DFT results

| formula | symmetry | case | theory | remark | result |
|---|---|---|---|---|---|
| NaGdSi2N4 | I-4 | (101) slab | DFT-r2SCAN | may be polar | surface energy 1.69 J/m2 |
| Lu2WO6 | P321 | - | DFT-r2SCAN | - | magnetic moment 0.00 μB/atom |